{"formula": "orthorhombic TlIn3Br4", "sg": "Pmmn, #59", "xc": "DD-RSH-CAM with spin-orbit coupling", "computed excess of the least direct gap over the band gap by DD-RSH-CAM [eV]": 0.25}
{"formula": "monoclinic Ga2S3", "sg": "Cc", "xc": "DD-RSH-CAM with spin-orbit coupling", "computed excess of the least direct gap over the band gap by DD-RSH-CAM [eV]": 0.00}